Crystal  Symmetry  System  Functional  Result
TiSi  Pnma  Os on Ti's site  DFT-r2SCAN  net Bader charge of osmium -0.96 e; Os magnetic moment 0 μ_B; V_rel -4.0 Å³; nearest Os–Si separation 2.50 Å; nearest Os–Ti separation 3.22 Å
MoSi2 (molybdenum silicide)  I4/mmm, tetragonal  Os diffusion via vacancies, on Mo's site, paired with a vacancy of Mo  DFT-r2SCAN  osmium Bader net charge in the minimum-energy state -1.21 e; magnetic moment of Os in the lowest-energy state 0 μ_B; relaxation volume in the lowest-energy state -5.2 Å³; d_min(Os-Si) in the lowest-energy configuration 2.60 Å; d_min(Os-Mo) in the lowest-energy configuration 3.17 Å